First-principles data

1. BaNi₂Pb₂O₇ in I4/mmm, no. 139: DFT (r2SCAN) (remark: not the ground state) lowest zone-center optical phonon frequency (negative if imaginary) 66.95 1/cm